Calculated properties

Q: What does PET-OMAD-S (machine-learned potential) give for AuIn2Sn2 [I4/mmm]?
A: The modulus of rigidity (Hill average) is 9.91 GPa, the E_VRH is 28.02 GPa, the elastic stiffness constant C11 is 70.71 GPa, the elastic stiffness constant C12 is 48.54 GPa, the elastic stiffness constant C13 is 48.81 GPa and the elastic stiffness constant C33 is 59.13 GPa.

Q: What does AM05 give for a sheet of As2Sb2S3Te2Se?
A: The directionally averaged hole effective mass (harmonic mean) is 0.266 m₀.

Task: estimate the LDA+SOC result for orthorhombic Ni3Zn3Ge2 [Pmm2].
Answer: DOS near EF (about ±0.2 eV) 0.370 states/eV per atom

Q: What does DFT (PBEsol) give for orthorhombic RhCu3 [Cmme] (under 2 GPa pressure)?
A: The atomic volume is 12.2 Å³ per atom.